With DFT-r2SCAN, we obtain for a neutral Ru vacancy (site 2 of 2) in NbWRu2O8 (Pmmm) (36-atom cell) an average outward displacement of the defect's nearest neighbors of 0.169 Å and a max. displacement of host atoms of 0.219 Å.

Calculations on a neutral Co vacancy (13-fold site) in Ce2Fe12Co5 (R-3m) (38-atom cell) with DFT-PBEsol (remark: doubtful) yield an average outward displacement of the defect's nearest neighbors of -0.006 Å and a max. displacement of host atoms of 0.235 Å.

With DFT-r2SCAN, we obtain for a neutral Sb-on-P antisite defect (Sb_P) (site 1 of 2) in trigonal Ga6P2AsSb3 (P3m1, No. 156) (36-atom cell) an average outward displacement of the defect's nearest neighbors of 0.199 Å and a max. displacement of host atoms of 0.205 Å.

With DFT-r2SCAN, we obtain for a neutral Pt vacancy (next to 4 Au and 8 Pt) in Pt6AuGa (P4/mmm) (32-atom cell) an average outward displacement of the defect's nearest neighbors of -0.049 Å and a max. displacement of host atoms of 0.147 Å.

With DFT-r2SCAN, we obtain for a neutral Hf vacancy (V_Hf) (3-fold site) in rhombohedral Hf2Zr2N3 (R3m, No. 160) (28-atom cell) an average outward displacement of the defect's nearest neighbors of 0.073 Å and a max. displacement of host atoms of 0.116 Å.

With DFT-r2SCAN, we obtain for a neutral Si vacancy (V_Si) (next to 4 Mo, 6 Si and 2 W) in orthorhombic W2TiMoSi4 (Pmm2, No. 25) (32-atom cell) an average outward displacement of the defect's nearest neighbors of -0.048 Å and a max. displacement of host atoms of 0.227 Å.

With DFT-r2SCAN, we obtain for a neutral P vacancy (site 3 of 4) in In2Ga5P4As3 (Cm) (28-atom cell) an average outward displacement of the defect's nearest neighbors of -0.124 Å and a max. displacement of host atoms of 0.522 Å.

With DFT-r2SCAN, we obtain for a neutral Au-on-Cs antisite (site 1 of 3) in Cs3RbAu2P2 (Pm) (32-atom cell) an average outward displacement of the defect's nearest neighbors of -0.156 Å and a max. displacement of host atoms of 1.286 Å.

Calculations on a neutral Pt vacancy (V_Pt) in tetragonal Sc2Rh4Pt2B (I4/mmm, No. 139) (36-atom cell) with DFT-r2SCAN yield an average outward displacement of the defect's nearest neighbors of -0.329 Å and a max. displacement of host atoms of 0.329 Å.

With DFT-r2SCAN, we obtain for a neutral Cd-on-In antisite defect (Cd_In) in monoclinic CuCd2InSe4 (Cm, No. 8) (32-atom cell) an average outward displacement of the defect's nearest neighbors of 0.022 Å and a max. displacement of host atoms of 0.082 Å.

With DFT-r2SCAN, we obtain for a neutral Sn-on-I antisite defect (Sn_I) (4-fold site) in monoclinic HgTl2SnI4 (C2/m, No. 12) (24-atom cell) an average outward displacement of the defect's nearest neighbors of 0.218 Å and a max. displacement of host atoms of 1.507 Å.

With DFT-r2SCAN, we obtain for a neutral C-on-Ni antisite in Y2NiCuC (P4/mmm) (30-atom cell) an average outward displacement of the defect's nearest neighbors of -0.453 Å and a max. displacement of host atoms of 0.453 Å.

Calculations on a neutral Si vacancy (V_Si) in tetragonal MgMnSi (P4/nmm, No. 129) (24-atom cell) with DFT-PBEsol yield an average outward displacement of the defect's nearest neighbors of -0.034 Å and a max. displacement of host atoms of 0.043 Å.

Calculations on a neutral Rb vacancy in Rb2KMnF6 (I4/m) (30-atom cell) with DFT-r2SCAN yield an average outward displacement of the defect's nearest neighbors of 0.135 Å and a max. displacement of host atoms of 0.288 Å.

Calculations on a neutral Hf-on-vanadium antisite defect (Hf_V) (next to 3 Se and 3 Te) in trigonal Hf3V2Se9Te (P3m1, No. 156) (45-atom cell) with rVV10 yield an average outward displacement of the defect's nearest neighbors of 0.112 Å and a max. displacement of host atoms of 0.127 Å.

With DFT-r2SCAN, we obtain for a neutral Mg vacancy (6-fold site) in Mg2Ge3O8 (P63mc) (26-atom cell) an average outward displacement of the defect's nearest neighbors of 0.098 Å and a max. displacement of host atoms of 0.141 Å.

Calculations on a neutral P vacancy (V_P) (site 1 of 8) in monoclinic Ga7AlP8 (Cm, No. 8) (32-atom cell) with DFT-r2SCAN yield an average outward displacement of the defect's nearest neighbors of -0.247 Å and a max. displacement of host atoms of 0.533 Å.

Calculations on a neutral N-on-C antisite defect (N_C) in trigonal Hf2Nb4CN5 (P3m1, No. 156) (48-atom cell) with DFT-r2SCAN yield an average outward displacement of the defect's nearest neighbors of 0.013 Å and a max. displacement of host atoms of 0.027 Å.

Calculations on a neutral S vacancy in NiAlS2 (I-42d) (32-atom cell) with DFT-r2SCAN yield an average outward displacement of the defect's nearest neighbors of -0.687 Å and a max. displacement of host atoms of 0.928 Å.

With DFT-r2SCAN, we obtain for a neutral Ti vacancy (V_Ti) (next to 6 Ge) in hexagonal Ti3SiGe2 (P63/mmc, No. 194) (36-atom cell) an average outward displacement of the defect's nearest neighbors of -0.156 Å and a max. displacement of host atoms of 0.157 Å.

With DFT-r2SCAN, we obtain for a neutral Li vacancy (V_Li) (4-fold site) in rhombohedral Li2Cd2PSb (R3m, No. 160) (24-atom cell) an average outward displacement of the defect's nearest neighbors of -0.008 Å and a max. displacement of host atoms of 0.111 Å.

Calculations on a neutral Al vacancy (V_Al) in monoclinic CaAu8Al4 (C2/m, No. 12) (26-atom cell) with DFT-r2SCAN yield an average outward displacement of the defect's nearest neighbors of -0.037 Å and a max. displacement of host atoms of 0.168 Å.

With DFT-r2SCAN, we obtain for a neutral Sb-on-In antisite (site 5 of 6) in In6AlAs2Sb5 (Cm) (42-atom cell) an average outward displacement of the defect's nearest neighbors of 0.108 Å and a max. displacement of host atoms of 0.162 Å.

With DFT-r2SCAN, we obtain for a neutral Sb vacancy (V_Sb) in monoclinic CsRbAgSb (P21/m, No. 11) (32-atom cell) an average outward displacement of the defect's nearest neighbors of -0.115 Å and a max. displacement of host atoms of 0.409 Å.